With PBEsol+D3(BJ), we obtain for BrCaCl2Cs (space group P4/mbm) a hole eff. mass (directional harmonic avg.) of 1.354 mₑ and a CsCaCl3–CsCaBr3 mixing energy (P4/mbm endmembers as reference) of -5.153 meV/atom.